compound	case	functional	remark	result
monoclinic HfO2(001) (aminated, bridging NH2: 3.8 nm⁻², bridging OH: 3.8 nm⁻²)	reaction MoO2Cl2 → MoO2Cl* + Cl*, 1.06 nm² cell, gas at 10 Pa	transition-state theory on ωB97M-V//r2SCAN+rVV10	r2SCAN+rVV10 missed its lab check on sticking probabilities; a lower path may exist; the slab has a lower form	log10 of the rate constant of the reaction from the adsorbed state in s⁻¹ (250 °C) 5.1
bare Cu(111) slab	reaction [C5H4N]* + Ru(tmm)(CO)3 → [C5H4N]Ru(tmm)(CO)2* + CO (Ru(tmm)(CO)3 = tricarbonyl(trimethylenemethane)ruthenium) at a full inhibitor layer of pyridine (bound by pyridine → C5H4N* + ½ H2; 4.7 per nm²), 1.48 nm² cell, gas at 10 Pa	transition-state theory on optB88-vdW//r2SCAN+rVV10	not checked against measurements; from a constrained structure, not a true saddle; with estimated vibrations	log10 of the rate constant of the reaction from the adsorbed state in s⁻¹ (250 °C) -15.6; log10 of the reaction probability per collision (250 °C) -28.3
non-crystalline SiO2 with 4.1 surface OH groups per square nanometer	reaction [C7H5O2]* + MoCl5 → Cl* + [C7H5O2]MoCl4 at a full inhibitor layer of benzoic acid (bound by PhCOOH + OH* → C7H5O2* + H2O; 3.4 per nm²), less one molecule per cell,, 1.45 nm² cell, gas at 10 Pa	transition-state theory on HSE06-D3(BJ)//r2SCAN+rVV10	not checked against measurements; one patch of a glass that a learned potential made; the slab has a lower form; with estimated vibrations	log10 of the rate constant of the reaction from the adsorbed state in s⁻¹ (400 °C) -4.4
W(110) with a (2×1) overlayer of 0.5 ML O in threefold hollow sites	reaction MoO2Cl2 → MoOCl2* + O*, 1.13 nm² cell, gas at 10 Pa	transition-state theory on rev-vdW-DF2//r2SCAN+rVV10	this method missed its lab check on sticking probabilities; a bond of the adsorbed molecule is much longer than in the gas; a higher saddle may lie on the way; a structure isn't fully relaxed; the path was followed in a higher electronic state; with estimated vibrations	log10 of the rate constant of the reaction from the adsorbed state in s⁻¹ (250 °C) 10.7